* Ba2 O6 Sn1 Ti1 in Fm-3m: SevenNet-l3i5 (machine-learned potential) (remark: doubtful: the cell and its end members may not have kept one structure) BaSnO3–BaTiO3 mixing energy (Pm-3m endmembers as reference) -13.50 meV/atom